HSE06, of the electrons alone, at long wavelengths run on Er₂O₁₂S₃ [Pbcn, #60] finished: birefringence Δn = 0.010, optical index n = 1.520
HSE run on BeO₂Zn [Pna2₁, #33] finished: theoretical smallest direct band-gap energy Eg,dir = 4.79 eV
r²SCAN+rVV10 run on alpha-Si₃Ta₅ finished: formation energy per atom = -0.6 eV per atom; vs lab value: formation enthalpy = -76 kcal/mol (298 K)
a thermal average over PBEsol's bands (fitted to HSE06's) run on BaMg₂P₂ [P3̄m1, #164] finished: HSE06 conductivity effective mass of electrons = 0.412 m_e